[DFT-r2SCAN] Al1 O12 P2 S1 Ta1 (Cc): V_zz at the Al nucleus = 2.64 ×10²¹ V/m², electric field gradient asymmetry η at the aluminum nucleus = 0.06, absolute value of the nuclear quadrupole coupling constant of aluminum = 9.36 MHz, highest pure quadrupole resonance frequency of aluminum = 2.81 MHz, V_zz at the Ta nucleus = -18.5 ×10²¹ V/m², electric field gradient asymmetry η at the tantalum nucleus = 0.54
[DFT-r2SCAN] Ca-La-Mg compound CaLaMg (I4mm): V_zz at the Ca nucleus = -0.39 ×10²¹ V/m², electric field gradient asymmetry η at the calcium nucleus = 0.00, absolute value of the nuclear quadrupole coupling constant of calcium = 0.388 MHz, highest pure quadrupole resonance frequency of calcium = 0.083 MHz, V_zz at the La nucleus = -6.57 ×10²¹ V/m², electric field gradient asymmetry η at the lanthanum nucleus = 0.00